Computed values

HoMgIn (P-62m); phonons alone in r2SCAN, at 300 K; r2SCAN electron mean free path at room temperature: 23.9 nm
orthorhombic Y<sub>3</sub>HgS (Pnma, orthorhombic); phonons alone in r2SCAN, at 300 K; r2SCAN electron mean free path at room temperature: 4.0 nm
tetragonal CaPt<sub>4</sub>Si<sub>2</sub> (P4<sub>2</sub>/mnm, tetragonal); phonons alone in r2SCAN, at 300 K; r2SCAN electron mean free path at room temperature: 5.7 nm
Lu3Ni6Al2 (Im-3m); phonons alone in r2SCAN, at 300 K; r2SCAN electron mean free path at room temperature: 7.5 nm